First-principles data

Task: estimate the r²SCAN+rVV10 with HSE06 band edges result for Cl on O's site in Ba2OTe (P4/nmm) (in the growth that favours it most) (remark: further charges may be stable).
Answer: formation energy with Fermi level in mid gap -0.47 eV

Q: What does r²SCAN + SOC give for WFeRh2 (P4/mmm, #123)?
A: The magnetic anisotropy constant is 1.86 MJ/m³, the magnetic anisotropy energy is 0.64 meV per magnetic atom, the magnetic anisotropy field is 11 T, the magnetic hardness parameter is 3.72 and the bound on the energy product is 34 kJ/m³.

Task: estimate the r²SCAN + SOC result for LaNi3Pt2 (Cmmm, #65).
Answer: magnetic anisotropy constant 1.23 MJ/m³, magnetic anisotropy energy 0.24 meV per magnetic atom, magnetic anisotropy field 15 T, magnetic hardness parameter 5.96 and bound on the energy product 9 kJ/m³

Q: What does DFT (r2SCAN) give for Pu2(CN2)N2 (P-3m1, #164)?
A: The field gradient Vzz (C) is -3.80 ×10²¹ V/m² and the field gradient's asymmetry (C) is 0.01.

Task: estimate the DFT (r2SCAN) result for Sr3IrCu (Pmmn, #59).
Answer: field gradient Vzz (Ir) 10.2 ×10²¹ V/m², field gradient's asymmetry (Ir) 0.33, quadrupole coupling size (Ir) 202 MHz and highest NQR line (Ir) 103 MHz

Q: What does r²SCAN + SOC give for Cr2CoRu (Immm, #71)?
A: The magnetic anisotropy constant is 1.07 MJ/m³ and the magnetic anisotropy energy is 0.11 meV per magnetic atom.

Task: estimate the DFT (r2SCAN) result for K2PdC2 (P-3m1) (at 300 K).
Answer: frequency below which heat is carried in 100 nm grains (50%) 93 cm-1 and frequency below which heat is carried in 100 nm grains (90%) 405 cm-1

Q: What does DFT (r2SCAN) give for AlRhO2 (P63/mmc, #194)?
A: The daylight through a 10 nm film is 55 %.

Q: What does r²SCAN with HSE06 band edges give for La on Ba's site in BaGe4O9 (P321) (in the growth that favours it most) (remark: further charges may be stable; The perfect crystal gains by a distortion that a defect or a carrier set off in another calculation, so it is probably unstable at 0 K, and these numbers are for the undistorted form)?
A: The formation energy with Fermi level in mid gap is -0.02 eV.

Task: estimate the DFT (r2SCAN) result for Fe2CrSi (Fm-3m, #225).
Answer: electron density of states mass 8.9 m_e, effective density of conduction states at 300 K 6.7e+20 per cm³, distance to the next conduction band of its spin 0.23 eV, hole mass 3.0 m_e, hole density of states mass 6.3 m_e and effective density of valence states at 300 K 3.9e+20 per cm³

Q: What does G0W0 and the Bethe-Salpeter equation, for the lowest exciton, which may be dark or indirect give for body-centered cubic Ag3PO4 (with r2SCAN cell and atomic positions) (remark: estimated for the indirect exciton, with the direct one at 2.27 eV)?
A: The calculated optical gap is 2.12 eV.

Q: What does r²SCAN + SOC give for WFePt6 (C2/m, #12)?
A: The orbital moments (spins along [3 0 −1], W) is 0.024 μB, the orbital moments (spins along [3 0 −1], Fe) is 0.110 μB, the orbital moments (spins along b, W) is 0.017 μB and the orbital moments (spins along b, Fe) is 0.086 μB.

Q: What does r²SCAN+rVV10 with HSE06 band edges give for a TlI (111) (Cmcm)/NaHoS2 (0001) (R-3m) heterostructure (remark: 4f levels left out; this method missed its lab check)?
A: The conduction offset (film less substrate) is -0.56 eV.

Task: estimate the r²SCAN+rVV10 result for La2N (R-3m, #166).
Answer: states at the Fermi level per eV per atom of its element (La 5d) 0.34, states at the Fermi level per eV per atom of its element (La 4f) 0.046 and states at the Fermi level per eV per atom of its element (N 2p) 0.043

Q: What does hybrid DFT (HSE06) give for Ag2FeO4 (Fddd)?
A: The calculated band gap is 0.41 eV.

Q: What does DFT (r2SCAN) give for ScIrGe (P4/nmm, #129)?
A: The quadrupole coupling size (Ir) is 34.6 MHz and the highest NQR line (Ir) is 17.3 MHz.